Within DFT (PBEsol), Pb2FeNbO6 (P4/mmm, no. 123) (on the lattice of Ba2FeNbO6) is found to have a net moment of 0.4 μB per atom.
Within PBE+D3, Ba3AsBi (P63/mmc, no. 194) (remark: doubtful) is found to have a density of states within about 0.2 eV of the Fermi level of 0.044 states/eV per atom.
PbCaFeBiO6 (F-43m, no. 216) (on the lattice of PbCaFeNbO6) was studied in AM05+U, where its density of states within about 0.2 eV of the Fermi level equals 0.163 states/eV per atom, its spin polarisation near the Fermi level equals 7.69 % and its largest spin moment on one atom equals 3.760 μB.
rock-salt SnTe (Fm-3m, no. 225) was studied in r2SCAN+SOC (remark: doubtful: the gap is so narrow that the bands may be crossed or inverted), where its calculated smallest direct gap equals 0.098 eV. In the lab, it shows a band gap of 0.18 eV.